When CaRhAl5 in P4/mmm is calculated with DFT-LDA, the calculated band-gap energy is 0.00 eV. When GaAl2B2N5 in Imm2 is calculated with HSE06 hybrid DFT (remark: without LO-TO splitting), the highest Γ-point phonon frequency is 1019 1/cm. When PdAuZn in I4mm (ε_biax = +0.75% in the (001) plane) is calculated with r2SCAN meta-GGA (remark: without LO-TO splitting), the highest Γ-point phonon frequency is 194 1/cm. When YHfZn2 in P4/mmm is calculated with DFT (PBEsol), the directionally averaged resistivity–mean free path product is 17.39 10⁻¹⁶ Ω m², the in-plane ρλ product is 14.38 10⁻¹⁶ Ω m², the ρ0λ along c is 29.88 10⁻¹⁶ Ω m², the Hill-averaged Poisson ratio is 0.303, the longitudinal sound velocity vl (polycrystalline) is 4.158 km s⁻¹ and the transverse wave speed cT in a polycrystalline solid is 2.212 km s⁻¹. We ran MS-PBEl on Mg3Zn4S5Se2 in R3m and found that its calculated direct band gap is 2.424 eV. When Sc5Ru in C2/m is calculated with PET-MAD-S 1.6 (machine-learned potential), the Voigt–Reuss–Hill shear modulus is 37.26 GPa, the Hill-averaged Young's modulus is 93.52 GPa, the Hill-averaged Poisson ratio is 0.255, the longitudinal sound velocity vl (polycrystalline) is 5.273 km s⁻¹, the transverse wave speed cT in a polycrystalline solid is 3.025 km s⁻¹ and the Debye temperature derived from elastic moduli is 356.2 K. When ordered ZrSSe0.5Te0.5 in P3m1 (under biaxial strain of +1.5% in the (0001) plane, other dimensions fixed) is calculated with HSE06+D3(BJ), the DOS near EF (about ±0.2 eV) is 0.158 states/eV per atom, the energy difference ΔE with respect to the unstrained lattice is 4.974 meV atom⁻¹ and the direction-averaged in-plane stress σip (positive for tension) is 2.184 GPa. When BaGeSb in P-6m2 is calculated with MS2, the calculated band-gap energy is 0.00 eV. We ran r²SCAN+SOC on TaNb3PN3 in Cm (remark: doubtful: it includes the strain energy of another functional's geometry) and found that its formation enthalpy is -1.05 eV atom⁻¹. When SrCaF2 in R-3m is calculated with HSE06 hybrid DFT, the calculated band-gap energy is 0.00 eV. When In5AlAs2Sb4 in P3m1 (ε_biax = +1% in the (0001) plane) is calculated with DFT (PBEsol), the energy difference ΔE with respect to the unstrained lattice is 1.822 meV atom⁻¹ and the direction-averaged in-plane stress σip (positive for tension) is 0.917 GPa. We ran r²SCAN+D3(BJ) on ordered Hf0.5Ti0.5SeTe in Pm and found that its mean Ti-site bond distance (CN = 6) is 2.682 Å. We ran r2SCAN meta-GGA on HfZrGa in P4/nmm and found that its formation enthalpy is -0.43 eV atom⁻¹. When In4Ga3AlSb8 in P-4m2 is calculated with r2SCAN meta-GGA, the calculated band-gap energy is 0.22 eV. We ran rev-vdW-DF2 on ZrSi3C4 in R3m and found that its calculated band-gap energy is 1.05 eV. We ran SevenNet-0+D3(BJ) (machine-learned potential) on spinel ZnGa2O4 in Fd-3m (uniaxially strained by +3% along [110]) and found that its lowest q = 0 optical phonon frequency ν_opt (minus sign if imaginary) is 106.7 1/cm. We ran r2SCAN meta-GGA on CuInSiTe3Se in P1 and found that its lowest q = 0 optical phonon frequency ν_opt (minus sign if imaginary) is 57.14 1/cm. We ran DFT (PBEsol) on RbSbTe2 in R3m and found that its lowest q = 0 optical phonon frequency ν_opt (minus sign if imaginary) is 56.86 1/cm. We ran DFT-LDA on BeZn3SeTe3 in Cm (remark: doubtful: it includes the strain energy of another functional's geometry) and found that its formation enthalpy is -0.40 eV atom⁻¹. When PbGeO4 in P-421m is calculated with PET-OMAD-S (machine-learned potential), the Voigt–Reuss–Hill shear modulus is 71.55 GPa, the Hill-averaged Young's modulus is 187.3 GPa, the elastic constant C11 is 187.6 GPa, the elastic constant C12 is 126.8 GPa, the elastic constant C13 is 136.4 GPa and the elastic constant C33 is 368.4 GPa. We ran r2SCAN meta-GGA on CuZn2Al in I-4m2 and found that its mean atomic volume is 13.7 Å³ per atom. When ScRhS in F-43m is calculated with r2SCAN meta-GGA, the formation enthalpy is -1.15 eV atom⁻¹. When Ta2MoLi in P4/mmm (lattice parameters set to Ta2MoZn values) is calculated with WC, the DOS near EF (about ±0.2 eV) is 0.824 states/eV per atom and the avg. Fermi velocity vF is 3.678 10⁵ m/s. When Sc2SiTe in R-3m (under biaxial strain of +2% in the (10-10) plane, other dimensions fixed) is calculated with HSE06 hybrid DFT, the DOS near EF (about ±0.2 eV) is 0.109 states/eV per atom, the energy difference ΔE with respect to the unstrained lattice is 9.542 meV atom⁻¹ and the direction-averaged in-plane stress σip (positive for tension) is 3.186 GPa.